DFT results

[DFT-r2SCAN] Na₂ZnCo₂O₅ (sodium zinc cobalt oxide) [P2₁/m, monoclinic]: calculated band-gap energy = 1.8 eV
[r2SCAN+rVV10] K₂S₂O₇ [C2, monoclinic]: calculated band-gap energy = 6.0 eV
[DFT-HSE06] KAuO (potassium gold oxide) [I4/mmm, tetragonal]: calculated band-gap energy = 2.8 eV
[DFT-HSE06] CaHfF₆ (calcium hafnium fluoride) [P3̄1c, trigonal]: calculated band-gap energy = 9.5 eV